First-principles data

compound	symmetry	system	functional	result
Cu3Sn	Pmmn	Strukturbericht D0_a, b < c < a setting, stretched along [100] under uniaxial stress	r2SCAN	spacing of the Cu-Cu neighbours stretched most by the load at 10% strain in tension 3.109 Å; spacing of the Cu-Cu neighbours stretched most by the load at 10.6% strain in tension 3.114 Å; spacing of the Cu-Cu neighbours stretched most by the load at 11.2% strain in tension 3.121 Å; spacing of the Cu-Cu neighbours stretched most by the load at 12.5% strain in tension 3.134 Å
copper (Cu)	Fm-3m	ordered Pd-for-Cu substitution (1 per 16 Cu sites), neutral Cu15Pd cell with Im-3m symmetry, [110] tension, lateral contraction and shears free to relax	r2SCAN	spacing of the Cu-Cu neighbours stretched most by the load at 0% strain in tension 2.512 Å; spacing of the Cu-Cu neighbours stretched most by the load at 1% strain in tension 2.542 Å; spacing of the Cu-Cu neighbours stretched most by the load at 2.5% strain in tension 2.588 Å; spacing of the Cu-Cu neighbours stretched most by the load at 5% strain in tension 2.666 Å; spacing of the Cu-Cu neighbours stretched most by the load at 6.2% strain in tension 2.706 Å; spacing of the Cu-Cu neighbours stretched most by the load at 7.5% strain in tension 2.747 Å